According to ωB97X-D3(BJ), the transition state for the gas-phase ligand-exchange reaction In(CH3)3 + GeH4 → InH(CH3)2 + GeH3CH3 (on the singlet potential energy surface) has a Ge-C distance (forming bond) of 2.36 Å and a Ge-C Mayer bond order (forming bond) of 0.53.